According to vdW-DF-C09, BiPd (P63/mmc, No. 194) has an electronic density of states near the Fermi level (within about 0.2 eV) of 0.472 states/eV per atom and a ⟨v_F⟩ of 8.482 10⁵ m/s.

At the PBE+D3(BJ) level, ordered AgCl0.25I0.75 (P3m1, No. 156) (uniaxial strain ∥ [11-20]: +2%, transverse dimensions constant) shows a mean NN distance of 2.786 Å, a smallest first-neighbour distance of chlorine of 2.635 Å and a first-shell Cl bond distance (max.) of 2.713 Å.

At the TPSS level, Ga2Si2O7 (C2/c, No. 15) shows a CBM effective mass of 0.39 m_e.

According to GGA-PBE, ordered W0.5Mo0.5O3 (Amm2, No. 38) (uniaxial strain ε = +3% along [010]) (remark: doubtful) has a static ε_r of 38.7.